Computed values

interstitial C near the interface of SiO2 on 4H-SiC(11-20), 0.7 Å into the amorphous SiO2 from interface 2, bonded to 1 C + 1 O at charge +2, bonded to 1 C + 1 O + 1 Si at charge -2
functional: hybrid DFT (HSE06)
remark: one site in one model
net spin moment, q = +2: 0.00 Bohr magnetons
length of the shortest bond formed by the C atom, with O, charge state +2: 1.135 Å
atomic charge of C in the intrinsic atomic orbital basis, charge state +2: 0.55 e

α-quartz GeO$_2$, Ge-site Be
functional: hybrid DFT (HSE06)
FWHM at room temperature of the luminescence from electron capture by a centre of charge -1: 0.75 eV

Zn diffusing through the bulk of bcc Mo
functional: DFT (PBEsol)
remark: the same calculation in r2SCAN missed its lab check
E$_m$ of the substitutional Zn–Mo vacancy pair: 1.36 eV

AlH$_2$F on Al-terminated ZrAl$_3$(110) with the ZrAl₃-type (D0₂₃) structure
functional: RPBE//rev-vdW-DF2
remark: the same calculation in rev-vdW-DF2 missed its lab check on binding energies
ΔG$_{ads}$ (harmonic approximation, 200 °C, 10 Pa): -0.32 eV
ΔG$_{ads}$ (harmonic approximation, 300 °C, 10 Pa): -0.06 eV
ΔG$_{ads}$ (harmonic approximation, 400 °C, 10 Pa): 0.19 eV

the reaction Ni(dmap)2* → Ni(CH3N(CH3)CH2C(CH3)O)(dmap)* + H* on Ni/Si-terminated NiSi(111) precovered with 2.6 H per nm², 1.54 nm² cell, dmap: 1-dimethylamino-2-propoxide
functional: RPBE//rev-vdW-DF2
remark: the layer rearranges into a higher form than its reference, and a lower one may exist
forward activation barrier from the adsorbed reactant: 1.99 eV
E$_{TS}$ relative to the gas-phase reactant: 0.11 eV

AlN(0001) with 75% F coverage relative to the top-layer Al sites, surface Al atom (bonded to F and 3 N; 1.7 Å below the adsorbate-free surface's top heavy atom) beside intact adsorbed SiH4, 1.00 nm⁻² coverage
functional: HSE06 ΔSCF on r2SCAN+rVV10 geometries
remark: its lab check passed, but had no case like this; the slab has an unscreened polarization field; the slab's own field lowers the top's lines by roughly 0.55 eV against the substrate's; its calibration, in a metal, may not carry over; a bond of the surface opens
E$_B$(Al 2p3/2) (adsorbate-free surface E$_{vac}$ = 0, calibrated to one experimental line): 79.75 eV

subsurface interstitial F under the Si-terminated hexagonal MoSi$_2$(10$\bar{1}$1) surface, F coverage 5.6 atoms/nm² (4 per cell), most weakly bound atom at its most stable site 2.15–4.3 Å below the surface, the rest staying adsorbed
functional: RPBE on rescaled rev-vdW-DF2 geometries
remark: the same calculation in rev-vdW-DF2 missed its lab check on pure metals; metastable, as a structure with a displaced host atom lies lower
ΔE relative to on-surface F: 5.21 eV

atomic H adsorbed on Ru(10-15) precovered with 0.6 cymene per nm², 1.69 nm² cell, cymene: p-cymene
functional: RPBE//rev-vdW-DF2
remark: the same calculation in rev-vdW-DF2 missed its lab check on clean surfaces; the search may have missed a lower arrangement of the layer; the clean surface's cell may differ in width
ΔE$_{ads}$ relative to the clean surface (positive = weaker adsorption): -0.04 eV

quartz (SiO$_2$) in P3$_2$21, pair made of Si-site P and Si-site Hf, charge 0, spin 1/2, about C1 symmetry, nucleus: O with 1 Si at 1.62 Å and 1 P at 1.65 Å, 1.65 Å from the atom with the most spin
functional: hybrid DFT (HSE06)
remark: this charge is never the stable one
¹⁷O Fermi contact term: -177 MHz
electron–nuclear dipolar coupling constant T for ¹⁷O (A∥ = A$_{iso}$ + 2T): -21.7 MHz
¹⁷O C$_Q$: -6.47 MHz
EFG asymmetry parameter η: 0.30
atomic spin population (Voronoi partitioning): 0.141 electrons
PAW-sphere s spin population of the atom: 0.020 electrons

rock salt MgO, Mg-site Sb, net charge -1 per defect, number density 1 x 10^20/cm^3, scattering by free charge carriers excluded
functional: HSE06 (partly with r2SCAN force constants) + T-matrix and Boltzmann transport
remark: the same calculation in r2SCAN missed its lab check on dopants that give free carriers; the defect's scattering is probably a little low; may not be converged in the phonon mesh
κ$_{ph}$ at T = 200 K: 25.9 W/mK
κ$_{ph}$ at T = 400 K: 20.0 W/mK
κ$_{ph}$ at T = 600 K: 15.0 W/mK

amorphous InGaZnO_x (In/Ga/Zn molar ratio 3/2/1), Ga atom (bonded to 5 O; to 4 O without the defect; 2.49 Å from the defect) at interstitial H (charge -1; as a hydroxyl; nearest metals Ga at 2.3 Å, In at 2.5 Å, Ga at 2.5 Å, In at 2.6 Å and In at 2.9 Å)
functional: DFT (r2SCAN)
remark: not checked against measurements; a learned potential made the glass; metals trap two of the electrons, and in HSE06 such forms are almost never as stable as charge +1; includes a lasting rearrangement of the glass; without the cell's charged background, about 0.2 eV higher per unit of positive charge; with the core hole its sign may differ
Ga 1s XPS binding energy shift (initial-state approximation) referenced to the mean of all Ga sites in the defect-free film: -0.36 eV
change in the atom's initial-state Ga 1s binding energy on introducing the defect: -0.18 eV

the transition state of the gas-phase ligand exchange Mo(CH2CHCH2)4 + SiH3N(CH3)2 → Mo(CH2CHCH2)3(N(CH3)2) + SiH3CH2CHCH2, singlet path
functional: ωB97X-D3(BJ)
forming Si–C bond length: 2.23 Å
Mayer bond order of the forming Si-C bond: 0.56

T-phase (P42/nmc) HfO$_2$ (101) film with 3 layers of metal ions and vacuum on both sides, indices w.r.t. 3.6×3.6×5.2 Å cell, O swapped for 2 F on both sides, 4× per side per 45 Å²
functional: HSE06 on r2SCAN+rVV10 geometries
remark: not checked against measurements; the bare film is only metastable; it may have no barrier to the lower form; only metastable
E$_{sub}$ per substitution of 2 F for one O on the pristine slab, using HF and producing H$_2$O (negative when energetically favoured): -1.218 eV
ΔIP vs. bare film (bulk VBM reference, mean of both surfaces): 3.10 eV

α-Al$_2$O$_3$ in R$\bar{3}$c, pair made of Al-site Hf and Al-site Ge, charge -1, spin 1/2, about C3 symmetry, nucleus: O with 2 Al at 1.78 to 1.79 Å and 1 Hf at 2.00 Å, 2.66 Å from the atom with the most spin, mean of 3 alike
functional: hybrid DFT (HSE06)
smallest-magnitude principal value of the ¹⁷O hyperfine tensor: -1.19 MHz
intermediate-magnitude principal value of the ¹⁷O hyperfine tensor: -1.31 MHz
largest-magnitude principal value of the ¹⁷O hyperfine tensor: -9.82 MHz
core correction A$_{1c}$ to the ¹⁷O Fermi-contact hyperfine coupling: 1.87 MHz

amorphous Ga-Zn oxide (Ga:Zn = 5:1), O atom (neighbours Ga at 1.86 Å (which has 4 O), Ga at 1.89 Å (3 O), Ga at 2.15 Å (5 O); 3.18 Å from the defect) at an O vacancy holding one H (charge -1; as H on metal; the missing O was bonded to 3 Ga and 1 Zn; nearest metals Ga at 1.6 Å, Ga at 1.7 Å, Ga at 2.3 Å, Zn at 2.6 Å and Ga at 3.4 Å)
functional: LAK ΔSCF on r2SCAN geometries
remark: not checked against measurements; a learned potential made the glass; metals trap two of the electrons; without the cell's charged background, about 0.2 eV higher per unit of positive charge
oxygen 1s core-level binding energy minus its mean value in the film without defects: -0.91 eV

Au(111) surface carrying 20.6 adsorbed oxygen atoms per nm², with no termination before adsorption, reaction O(g) → O(surface), 0.87 nm² supercell
functional: r2SCAN+rVV10
remark: this method missed its lab check; a rebuilt layer, which a real surface needn't reach
cumulative average reaction energy up to this coverage, starting from zero: -3.01 eV